Simulation summary

Within MVS, a tungsten atom occupying a niobium lattice site (W<sub>Nb</sub>) in Nb<sub>2</sub>Ru<sub>6</sub>B [Fm-3m] (1 out of 8) (remark: doubtful: the average over energy may be far from the value at the Fermi level itself, and can even change the other way) is found to have a density of states within about 0.4 eV of the Fermi energy of 0.681 states/eV per atom.
Within r2SCAN, ordered In<sub>0.75</sub>Ga<sub>0.25</sub>P [Pm] is found to have a unit-cell parameter a of 6.723 Å, a b-axis length of 4.080 Å and a unit cell dimension c of 7.091 Å.
BeCu<sub>3</sub>S<sub>4</sub> [P-43m] was studied in LDA (remark: doubtful: it includes the strain energy of another functional's geometry), where its formation enthalpy equals -0.5 eV per atom.
Within PBEsol, a ruthenium atom occupying a cobalt lattice site (Ru<sub>Co</sub>) in C15 TaCo<sub>2</sub> (1 out of 16) is found to have a density of states within about 0.4 eV of the Fermi energy of 1.390 states/eV per atom, a spin polarization near E<sub>F</sub> of -10.46 %, a total spin magnetic moment of the cell of 4.965 μ_B and a largest on-site spin moment of 0.385 μ_B.
A bismuth atom occupying a sulfur lattice site (Bi<sub>S</sub>) (site 3 of 4) in Pt<sub>4</sub>S<sub>4</sub>Se<sub>3</sub>Te [Pm] (1 out of 8) was studied in r²SCAN+D3(BJ)-ATM, where its density of states within about 0.4 eV of the Fermi energy equals 0.244 states/eV per atom.
Within HSE06, La<sub>2</sub>IrRhAu [Pm] is found to have a calculated E<sub>g</sub> of 0.0 eV.
Si substituting for Ge in LiNbO3-type ZnGeO3 [R3c] (1 in 8) was studied in HSE06, where its calculated largest energy gap near the Fermi level equals 3.893 eV and its calculated highest occupied to lowest unoccupied eigenvalue gap equals 3.893 eV.
Within HSE06, a tantalum atom occupying a niobium lattice site (Ta<sub>Nb</sub>) in CaNb<sub>2</sub>Ir<sub>2</sub> [I4/mmm] (1 out of 10) is found to have a substitutional energy of -0.2 eV.